According to DFT-r2SCAN, an ordered substitutional alloy with Mg occupying 1/8 of the In sites in InP (indium(III) phosphide) (No. 216) (In7MgP8 (F-43m), uncharged cell, stretched in the [111] direction with all other strains free to relax) has a shortest In-P distance (among the unstrained crystal's neighbours, at the highest stress) of 2.57 Å, a longest In-P distance (among the unstrained crystal's neighbours, at the highest stress) of 3.00 Å, a shortest Mg-P distance (among the unstrained crystal's neighbours, at the highest stress) of 2.58 Å and a longest Mg-P distance (among the unstrained crystal's neighbours, at the highest stress) of 2.81 Å.